Computed values

When the Σ17 (530)[001] symmetric tilt boundary in bcc molybdenum containing fluorine impurities (solute coverage 1.15 atoms/nm²) is calculated with RPBE (remark: the same calculation in r2SCAN missed its lab check), the most negative segregation energy among the sites, from the most stable site in bulk Mo (negative = attractive) is -2.07 eV.